Calculated properties

NiAs-type ScTe, spin-orbit: if heavy
functional: derived from Eliashberg theory (on r²SCAN's linear response, with PBEsol's spin-orbit correction)
thermodynamic critical field μ₀H_c(T = 0 K): 0 mT